Task: estimate the r2SCAN ΔSCF result for an In atom (with a share of the trapped electrons; neighbours O at 2.20, 2.22, 2.32 and 2.45 Å; nearest metal In at 3.05 Å; 3.1 Å from the defect) at interstitial H (charge -1; as a hydroxyl; nearest metals In at 2.6 Å, Ga at 2.6 Å, In at 2.8 Å, In at 2.8 Å and In at 3.1 Å) in amorphous InGaO_x (In/Ga = 3/1) (remark: not checked against measurements; a learned potential made the glass; it may ionize in a larger cell; metals trap two of the electrons, and in HSE06 such forms are almost never as stable as charge +1; includes a lasting rearrangement of the glass; without the cell's charged background, about 0.2 eV higher per unit of positive charge).
Answer: In 3d chemical shift in binding energy, referenced to the average of all In sites in the defect-free film -0.71 eV

Task: estimate the rev-vdW-DF2 result for the reaction CH3C(CH)CH* → CH3CCH* + CH* on Al/Rh-terminated RhAl(110) (remark: this method missed its lab check; the saddle has no imaginary mode on a rigid slab; the barrier may be too low, as DFT didn't follow the whole path).
Answer: forward activation barrier from the adsorbed reactant 1.21 eV

Task: estimate the HISS result for a C vacancy near the interface of SiO2 on 4H-SiC(11-20) (3.8 Å into the 4H-SiC from interface 1, at a site bonded to 4 Si) (remark: one site in one model; a metastable level in HSE06; the same calculation in HSE06 missed its lab check).
Answer: defect level (0/-1) above E_V of 4H-SiC 3.25 eV and defect level (-1/-2) above E_V of 4H-SiC 3.24 eV

Task: estimate the DFT-HSE06 result for a substitutional Rh impurity at the Si site in 4H-SiC (P63mc, #186) (hexagonal Si site, spin moment 0 μB in charge state +1 and 1 μB in charge state 0) (remark: such barriers missed their lab check, and real ones can be far lower).
Answer: Marcus barrier height for electron trapping at the defect with charge +1 1.21 eV, ΔE_b for hole capture, q = 0 (classical, from potential energy curves along the configuration coordinate) 1.45 eV and Marcus barrier for valence-band hole capture by the 0 charge state 1.20 eV

Task: estimate the r2SCAN ΔSCF on r2SCAN+rVV10 geometries result for an O atom (bonded to 3 Mo of the surface) of reacted SOCl2 (split into S (on Mo), O (on Mo) and 2 × Cl (on Mo)) on clean (110) surface of molybdenum (adsorbate coverage of 0.89 per nm²) (remark: other products may be lower).
Answer: O 1s core-level binding energy relative to E_F (calibrated against one experimental peak) 530.20 eV

Q: What does HSE06 on r2SCAN geometries give for an O atom (bonded to 1 In and 2 Ga; to 2 In and 2 Ga without the defect; 3.85 Å from the defect) at interstitial H (charge -1; as a hydroxyl; nearest metals Zn at 2.3 Å, In at 2.5 Å, Zn at 2.5 Å, In at 2.6 Å and Ga at 2.7 Å) in amorphous phase of In-Ga-Zn-O with 2:1:2 cation stoichiometry (remark: such values missed their lab check; a learned potential made the glass; it may ionize in a larger cell; metals trap two of the electrons, and in HSE06 such forms are almost never as stable as charge +1; includes a lasting rearrangement of the glass; the sign means little, as η is near 1)?
A: The ¹⁷O quadrupole coupling constant (C_Q) is 2.20 MHz.

Q: What does rev-vdW-DF2//r2SCAN+rVV10 give for the removal of one surface atom as InF3(g) on OH-terminated a-InGaZnO4 with 3.4 HF/nm² adsorbed (rearranged structure) (in-plane supercell area: 1.16 nm2) (remark: not checked against measurements; a rebuilt layer, which a real surface needn't reach; an upper bound; one patch of a glass that a learned potential made)?
A: The lowest removal energy found among the sites, with any ligands supplied by the surface is 3.99 eV.

Q: What does binary-encounter-Bethe (BEB) theory on Hartree-Fock orbitals with an ωB97M-V threshold give for gaseous Ta(NtBu)(NMe2) (name: (tert-butylimido)(dimethylamido)tantalum) (remark: not checked against measurements; Hartree-Fock's electronic state may differ from DFT's)?
A: The total electron-impact ionization cross section Q_ion(8 eV) is 0.947 Å², the total electron-impact ionization cross section Q_ion(10 eV) is 1.89 Å², the total electron-impact ionization cross section Q_ion(12 eV) is 3.27 Å², the total electron-impact ionization cross section Q_ion(15 eV) is 5.70 Å², the total electron-impact ionization cross section Q_ion(20 eV) is 11.1 Å² and the total electron-impact ionization cross section Q_ion(30 eV) is 18.8 Å².